Computed values

1. beta-Si3N4 (P63/m, No. 176), substitutional P impurity at the Si site (P(Si)), net spin moment: 1 μB for charge 0, 0 μB for charge -1, metastable defect configuration for charge 0: r2SCAN meta-GGA (remark: one charge is never the lowest (negative U); it has rearranged away from the named sites; such energies were too low in their lab check) vertical optical ionization energy, electron to the conduction band, initial charge state -1 4.40 eV, vertical emission energy for radiative hole capture at charge state -1 0.59 eV